DFT results

formula  symmetry  case  theory  separation between the molybdenum atom and each of its 4 nearest arsenic atoms [Å]  Mo–As bond-stretching force constant (4 nearest As neighbours) [eV/Å²]
zinc-blende indium monoarsenide  F-43m  molybdenum substituting for indium (MoIn), charge +1, 2 unpaired electrons  HSE06  2.49  7.1